DFT results

Task: estimate the GAM result for RuMo5Cu2 in P-6m2 (in the unit cell of RuCo5Cu2).
Answer: DOS within ~0.2 eV of EF 0.942 states/eV per atom

Task: estimate the PBEsol result for CuGeF4 in C2/c (in the unit cell of MnGeF4).
Answer: maximum local spin moment 0.658 μ_B

Q: What does r2SCAN+SOC give for triiron aluminide in I4/mmm ((001) plane strained biaxially by -3%)?
A: The DOS within ~0.2 eV of EF is 0.694 states/eV per atom, the maximum local spin moment is 2.544 μ_B and the maximum absolute m_orb over all atomic sites is 0.073 μ_B.
In experiments on unstrained Fe3Al (bcc, CsCl superlattice), the ordered moment is 2.14 μB (for Fe, Fe II site).

Task: estimate the PBEsol+DMFT result for FeZn7 in Fm-3m.
Answer: calculated VBM–CBM gap 0.00 eV